r²SCAN+rVV10 predicts that the (13-3) face of Ca3Se2S in Cc, No. 9 has a γ_surf of 0.61 J m⁻². Meep, on r²SCAN gives HfZrN2 in R-3m a wire-grid polarisation extinction ratio for 365 nm light of 0.2 dB and a wire-grid polarizer transmittance at 365 nm of 34 %. DFT (r2SCAN) predicts that Zr5NbC6 in C2/m, No. 12 has a ħω_p (r²SCAN) of 4.36 eV, a ρ(300 K) for 8 nm × 8 nm wire from r2SCAN of 44.0 uOhm cm, a r2SCAN electron-phonon resistivity at 77 K in the Ziman approximation of 1.47 uOhm cm, a Drude transport lifetime τtr at T = 300 K of 12.7 fs, a phonon-limited (1/ρ)(dρ/dT) at T = 300 K from r2SCAN of 0.482 % per K and a r2SCAN electrical resistivity anisotropy ratio (max/min) of 1.09. DFT (r2SCAN) predicts that ZnInGaO4 in R3m, No. 160 has a r2SCAN ω_min over optical modes at Γ and cell-doubling modes of 48 cm^-1. r²SCAN+DMFT at 600 K with J = 1.1 eV and a fixed double counting gives μ-Nb6Fe7 in R-3m (j: 1.1, double counting: fixed, bands: r2scan, kelvin: 600) a resistivity change with the assumed scattering rate scaled by 0.1 of 13 % and a κe(600 K) from paramagnetic DMFT of 16.1 W/(m·K). DFT (r2SCAN) gives RbSb2Se4 in P-1 a bulk modulus K of 14 GPa. DFT (r2SCAN) gives La3Cu2 in R-3, No. 148 an E_form of -0.09 eV atom⁻¹. r²SCAN+rVV10 gives ordered CaTe0.5Se0.5 in R3m, No. 160 a bulk modulus K of 31 GPa. DFT (r2SCAN) predicts that the (20-1) face of Hf8C3N2 in C2/m, No. 12 has a γ_surf of 1.93 J m⁻². r²SCANh gives melilite-type Er2Be2SiO7 (remark: 4f levels left out) a calculated minimum direct energy gap of 6.75 eV and a calculated E_gap with SO coupling of 6.72 eV. DFT (r2SCAN) gives the (211) face of La2GdSi2 in P4/mbm, No. 127 a γ_surf of 1.03 J m⁻². DFT (r2SCAN) gives KYBeF6 in P21/m, No. 11 a κL along the highest-κ direction at 300 K (r2SCAN, BTE) of 1.51 W/(m·K).